DFT results

PBEsol ΔSCF on r2SCAN+rVV10 geometries predicts that a surface Hf atom (bonded to 7 O; 2.2 Å below the surface's top heavy atom; one of 3 alike) of hydroxylated (-111) surface of monoclinic HfO2 with 2.3 terminal and 2.3 bridging OH groups per nm² (remark: its lab check passed, but had no case like this; its calibration, in a metal, may not carry over; less sure for a transition metal in a compound) has a Hf 4f7/2 XPS binding energy on the vacuum scale with single-line experimental calibration of 21.22 eV.